First-principles data

Y2NiAs (Amm2) was studied in r²SCAN, where its electronic density of states at the Fermi level N(EF) equals 0.53 per eV per atom.

Within r2SCAN+rVV10, C19H11NO3 (P-1, No. 2) is found to have a hole eff. mass (a direction) of 4.0 m_0.